PET-OMat-S+D3(BJ) (machine-learned potential) run on HgCd5S3Se3 (P3m1) (remark: without LO-TO splitting) finished: maximum zone-center phonon frequency (no LO-TO splitting) = 282 cm⁻¹
r²SCAN run on GaLaSe2 (P21, No. 4), biaxially strained by +3% in the (001) plane (remark: without LO-TO splitting) finished: maximum zone-center phonon frequency (no LO-TO splitting) = 214 cm⁻¹
HSE12 run on hexagonal close-packed nickel (remark: without LO-TO splitting) finished: maximum zone-center phonon frequency (no LO-TO splitting) = 251 cm⁻¹
rVV10 run on ordered W0.75Mo0.25Te2 (P-6m2, No. 187) (remark: without LO-TO splitting) finished: maximum zone-center phonon frequency (no LO-TO splitting) = 272 cm⁻¹
r²SCAN run on Sc3Au2Zn (P4/mmm) (remark: without LO-TO splitting) finished: maximum zone-center phonon frequency (no LO-TO splitting) = 239 cm⁻¹
r²SCAN run on GaTi2N (R3m, No. 160) (remark: without LO-TO splitting) finished: maximum zone-center phonon frequency (no LO-TO splitting) = 596 cm⁻¹
r2SCAN+D3(BJ)-ATM run on RbMgP3O6 (R3) (remark: without LO-TO splitting) finished: maximum zone-center phonon frequency (no LO-TO splitting) = 1090 cm⁻¹
r²SCAN run on CrTi5 (P-1, No. 2) (remark: without LO-TO splitting) finished: maximum zone-center phonon frequency (no LO-TO splitting) = 268 cm⁻¹